Calculations on InSbF6 (R-3) with DFT-HSE06 yield a calculated minimum vertical gap between the valence and conduction bands of 4.92 eV and a bandgap calculated with spin–orbit coupling (SOC) of 4.52 eV.
Calculations on LiY2CuSe4 (P2/m) with DFT-r2SCAN yield a shallow-donor binding energy in the hydrogenic effective-mass approximation of 27.2 meV, a hydrogenic donor radius of 16.0 angstrom and a static permittivity εs in the screened Coulomb potential of a point charge of 16.4.
With r²SCAN+rVV10, we obtain for Bi3ScS6 (R-3) a mass per unit volume of 5.51 g/cm3, a ΔE vs. competing phases of 61 meV atom⁻¹ and a crystal binding energy relative to isolated atoms of 3.84 eV/atom.
With DD-r²SCANH with spin-orbit coupling, we obtain for BeNaAs (P63/mmc, #194) a DD-r²SCANH Eg(min. direct) − Eg(fundamental) of 0.36 eV.
Calculations on Zr2ON2 (P-3m1) with DFT-r2SCAN yield an electronic dielectric permittivity εel (r2SCAN meta-GGA) of 7.45.
Calculations on Pb4SeS3 (Pm-3m) with r²SCAN+rVV10 (remark: without spin-orbit coupling) yield a calculated band gap of 0.51 eV.
Calculations on ZrPa2N3 (Immm, #71) with DFT-r2SCAN yield a magnetic moment per atom of 0.00 μB/atom.
With r²SCAN+U, we obtain for FeSrO4 (P21/c, #14) an elastic shear modulus of 27 GPa and a Young modulus of 72 GPa.
With DFT-r2SCAN, we obtain for BiSmO3 (Ibca, #73) (no spin) a ΔEf of -2.46 eV/atom.
Calculations on a PtFe3(1 1 0) slab (Pm-3n, #223) with r²SCAN+rVV10 yield a surface energy γ of 2.61 J m-2.
With DFT-r2SCAN, we obtain for a Hg3Cu6Sb4S12(3-2-12) slab (R3, #146) (remark: may be polar) a surface energy γ of 0.37 J m-2.
Calculations on an YB3O6(0 0 1) slab (P21/c, #14) with r²SCAN+rVV10 yield a surface energy γ of 0.70 J m-2.
Calculations on an Al2Ni6Zr3(10-12) slab (P-6m2, #187) (no spin) with DFT-r2SCAN yield a surface energy γ of 2.10 J m-2.
Calculations on AlCs3P2 (C2/m, #12) with r²SCAN+rVV10 yield a ΔEf of -0.59 eV/atom.
With DFT-r2SCAN, we obtain for Cr4Ni3O9 (C2/c, #15) a volume per atom of 9.6 Å³ per atom.
With r²SCAN+U, we obtain for SrMnO3 (R-3m) a mass per unit volume of 5.33 g/cm3 and a ΔE vs. competing phases of 16 meV atom⁻¹.
With an optimally tuned hybrid (PBE-based), we obtain for Ga16In7SbN24 (Pm, #6) a tuned short-range Hartree–Fock exchange fraction of 6.1 % and a position variance ⟨r²⟩ − ⟨r⟩² of the tuning Wannier function of 4.66 Å².
Calculations on Ti12Li8B32F (R-3m, #166) with DFT-r2SCAN yield a mass per unit volume of 3.37 g/cm3, a ΔE vs. competing phases of 20 meV atom⁻¹, a crystal binding energy relative to isolated atoms of 5.98 eV/atom and an electronic density of states at the Fermi level N(EF) of 0.11 per eV per atom.
Calculations on an Ir8Ta2Si(1 1 2) slab (P4/mmm, #123) with DFT-r2SCAN yield a surface energy γ of 2.87 J m-2.
Calculations on a SnBaN2(10-14) slab (R-3m, #166) with DFT-r2SCAN yield a surface energy γ of 0.33 J m-2.
With the study of adsorption in HSE06+D4 (starting from r²SCAN+rVV10's structures), we obtain for the (110) surface of In7AlAs8 (F-43m) an E_ads(O) from HSE06+D4 of 0.25 eV, an E_ads(S) from HSE06+D4 of -0.27 eV and a HSE06-D4 adsorption energy of O relative to that of S of 0.52 eV.
Calculations on a GaBeB3O7(1 1 2) slab (Pnna, #52) with DFT-r2SCAN yield a surface energy γ of 1.42 J m-2.
Calculations on Ag2BaSiTe4 (I-42m, #121) with r²SCAN+rVV10 yield a volume per atom of 31.5 Å³ per atom.
With r²SCAN+rVV10, we obtain for CsNb16Si4Te16 (P4/m) a volume per atom of 28.4 Å³ per atom.
With DFT-r2SCAN, we obtain for AlCoSr2O5 (Ima2, #46) a mass per unit volume of 4.86 g/cm3, a ΔE vs. competing phases of 37 meV atom⁻¹ and a crystal binding energy relative to isolated atoms of 5.56 eV/atom.
Calculations on ScHf3O6 (Cmm2) with DFT-r2SCAN yield a magnetic moment per atom of 0.00 μB/atom.
Calculations on SnSc2Na2S6 (C2/m, #12) with DFT-HSE06 yield a calculated minimum vertical gap between the valence and conduction bands of 2.58 eV and a bandgap calculated with spin–orbit coupling (SOC) of 2.14 eV.
Calculations on Cs4TeO5 (I4, #79) with DFT-HSE06 yield a calculated minimum vertical gap between the valence and conduction bands of 3.48 eV and a bandgap calculated with spin–orbit coupling (SOC) of 3.48 eV.
Calculations on HfMo2O8 (P63/m) with DFT-r2SCAN yield a mass per unit volume of 3.70 g/cm3, a ΔE vs. competing phases of 30 meV atom⁻¹ and a crystal binding energy relative to isolated atoms of 6.19 eV/atom.
With DFT-r2SCAN, we obtain for Sn2Nb3B4 (Immm, #71) a magnetic moment per atom of 0.00 μB/atom.
Calculations on NbTaO5 (Cm, #8) with DFT-HSE06 yield a calculated minimum vertical gap between the valence and conduction bands of 4.46 eV.
Calculations on the (10-14) surface of KMg4P3 (R-3m) with DFT-r2SCAN yield a surface energy γ of 0.55 J m-2.